Simulation summary

Compound; Space group; Case; measured; Theory; Remark; Result
Sr3Cr2S6; R-3c; -; -; DFT (r2SCAN); -; "shear modulus 37 GPa; E 93 GPa"
La2ZnSnBi3; P-4m2; -; -; DFT-PBEsol; -; net magnetic moment μ 0.0 μB/atom
Li3BN2; P42/mnm; gap: HSE06, wavelength: 589, thickness: 500; -; r²SCAN with independent particles and HSE06's gap; -; "polarization anisotropy of the absorption onset 0.34 eV; α at λ = 589 nm 0.00 per μm; photovoltaic efficiency limit for an absorber thickness of 500 nm 0.0 %; high-frequency dielectric constant ε∞ in the independent-particle approximation 3.67; νd 28.2"
orthorhombic TiO(SO4); No. 33; -; TiO(SO4) (phase not stated): formation enthalpy = -1637 kJ/mol (298 K); DFT (r2SCAN); -; formation energy from the elements -2.2 eV per atom
tetragonal KIrSi; No. 129; (001) face; -; r²SCAN+rVV10; -; E_surf 0.1 J/m²
Zn3MoN4; Pmn21; -; -; strained cells' stresses (r²SCAN); -; P-wave modulus M as provided to AMSET 246 GPa
Nb8Ru; I4/mmm; -; -; anisotropic Eliashberg theory in PBEsol; -; Tc obtained by solving the anisotropic Eliashberg equations 3.2 K
orthorhombic KCuS; No. 62; -; -; r²SCAN+rVV10; -; bulk modulus B 20 GPa
monoclinic Cs2SiSe3; No. 12; -; -; r²SCAN+rVV10; -; mean atomic volume 36 Å^3/atom
rhombohedral CaMnF6; No. 148; -; -; Boltzmann equation in r²SCAN+U; -; "coherence fraction κC/κL at 300 K (r2SCAN+U, BTE) 20.91 %; mean relative phonon linewidth at 300 K (r2SCAN+U) 5.8 %"
HgSn2Bi2; I4/mmm; -; -; r²SCAN+rVV10; -; "current spin polarization P (majority minus minority) 0.00 %; vF (rms) 8.17 10⁵ m/s; smallest principal value of the plasma frequency tensor 3.21 eV; resistivity × mean free path (ρλ) 24.9 10⁻¹⁶ Ω m²; ρ × λ (best axis) 21.6 10⁻¹⁶ Ω m²; product of bulk resistivity and mean free path along the least favourable axis 35.6 10⁻¹⁶ Ω m²"
La9Pb3C2; P-3m1; -; -; DFT (r2SCAN); -; formation energy from the elements -0.6 eV per atom
tetragonal CaNi2GeAs; No. 107; -; -; DFT (r2SCAN); -; net magnetic moment μ 0.0 μB/atom
hexagonal TiAs; No. 194; -; -; r²SCAN+rVV10; -; "shear modulus 81 GPa; E 202 GPa"
triclinic AgCoF6; No. 2; -; -; r²SCAN+U; -; bulk modulus B 28 GPa
tetragonal PrNi4As2; No. 136; -; -; DFT (r2SCAN); "4f moments left out; the magnetic order is undecided"; "maximum atomic magnetic moment μ_max 0.09 μB; saturation magnetisation μ_0M_s 0.04 T; Fermi-level spin polarization magnitude 4 %; energy by which FM order is favored over the best competing order 0.0 meV per magnetic atom"